HSE06 ΔSCF on r2SCAN+rVV10 geometries predicts that a surface Hf atom (bonded to 6 O, and to C of the adsorbate; 3.2 Å below the adsorbate-free surface's top heavy atom) beside intact adsorbed 1,3-dimethylimidazol-2-ylidene on a-HfO2 (6.7 OH/nm²) (adsorbed at an areal density of 0.84/nm²) (remark: its lab check passed, but had no case like this; one small patch, and a learned potential made the glass; less sure for a transition metal in a compound) has a Hf 4f7/2 chemical shift referenced to the substrate's own Hf 4f7/2 line of 0.15 eV.